At the transition-state theory on ωB97M-V//r2SCAN+rVV10 level, the reaction O-H* + Mo(MeCp)(CO)2(NO) → O-Mo(CO)2(NO)* + MeCpH (Mo(MeCp)(CO)2(NO) = dicarbonyl(methylcyclopentadienyl)(nitrosyl)molybdenum) on a-Al₂O₃ with a surface OH coverage of 7.2 per nm² (in-plane cell area 1.11 nm², pressure of the gas 10 Pa) (remark: r2SCAN+rVV10 missed its lab check on sticking probabilities; a higher saddle may lie on the way; crowded by its periodic images; one patch of a glass that a learned potential made; the slab has a lower form; with estimated vibrations) shows a k_B T² d ln k/dT for the reaction from the adsorbed state at 250 °C of 1.77 eV, a log10 k_fwd (k_fwd in s⁻¹, adsorbed reactant) at 250 °C of -4.7, a log10(k_−1/s⁻¹) for the reverse step at 250 °C of 9.5 and a log10 of the fraction of impinging molecules that react at 250 °C of -12.2.
At the ωB97M-V//ωB97X-D3(BJ) level, the gas-phase dissociative ionization e⁻ + InCl(NH2)2 → In(NH2)2⁺ + Cl + 2 e⁻ (remark: not checked against measurements) shows a thermochemical reaction threshold ΔE(0 K) of 10.72 eV.
At the r2SCAN with HSE06 band edges level, an Y atom occupying a Hf lattice site (YHf) in ordered Hf₀.₅Zr₀.₅O₂ [Cmmm] (remark: a further charge may be stable; this method missed its lab check) shows a most positive stable charge state of 0.00 e and a q_min (lowest stable charge state) of -1 e.
At the transition-state theory on r2SCAN+rVV10 level, HfCl4 adsorbed on a full inhibitor layer of trimethylamine (bound by NMe3 → C3H8N* + ½ H2; 3.4 per nm²), less one molecule per cell, on clean (110) surface of tungsten (in-plane cell area 1.48 nm², pressure of the gas 10 Pa) (remark: not checked against measurements; with estimated vibrations) shows a lg θ_eq for molecular adsorption at 250 °C, with no reactions considered of -8.1.
At the rev-vdW-DF2 level, Al(CH3CH(CH2)CH3)F2 adsorbed on Al-terminated Al3Ta(110) shows an adsorption-induced change in zero-point energy of -0.01 eV, an adsorbate net charge from Bader charge analysis of -0.92 e, a change in work function due to adsorption of one adsorbate per 1.4 nm² of 0.00 eV and a highest-frequency harmonic mode of the adsorbate of 2999 1/cm.
According to rev-vdW-DF2, the reaction cyclo[C(CH2)CCCHCH]* → CH2C(C)CHCHC* on Sc/Si-terminated ScSi(010) (axes c < a < b) has a transition-state C–C bond length for the bond being broken of 2.28 Å, a modulus of the imaginary harmonic frequency of the transition structure on a rigid slab of 304 1/cm, a net Bader charge of the adsorbate at the transition state of -2.93 e and a zero-point energy contribution to the forward activation barrier of -0.08 eV.
According to r2SCAN + spin-orbit coupling + Boltzmann transport with a constant relaxation time, LuNiAl [P6̄2m] (crystal structure from r2SCAN) (remark: the same calculation in r2SCAN missed its lab check on Hall coefficients for a constant mean free path; a component's sign depends on the scattering that is assumed; so anisotropic that a polycrystal's value can lie far from the mean) has an ordinary Hall coefficient R_0 at 295 K in a weak field parallel to a (negative for electron-like carriers) of 2.59 ×10⁻¹⁰ m³/C, an ordinary Hall resistivity per unit field ρ_H/B at 295 K for weak B along c (negative for electron-like conduction) of 0.649 ×10⁻¹⁰ m³/C and an orientationally averaged weak-field ordinary Hall coefficient at 295 K of 1.94 ×10⁻¹⁰ m³/C.
According to PBEsol, polar orthorhombic (Pca21) ZrO2 with Y on 3.12% of the cation sites, Sc on 3.12% of the cation sites and compensating vacancies on 1.56% of the O sites (stress-free, one quasi-random Zr30YScO63 cell, single domain, axis 1 the long one and 3 along the polarization as counted from fluorite) (remark: not checked against measurements) has a piezoelectric stress coefficient e33 of -1.37 C m⁻², a piezoelectric stress coefficient e31 of -1.26 C m⁻², a piezoelectric stress coefficient e32 of -1.56 C m⁻², a piezoelectric stress coefficient e15 of -0.20 C m⁻² and a piezoelectric stress coefficient e24 of 0.77 C m⁻².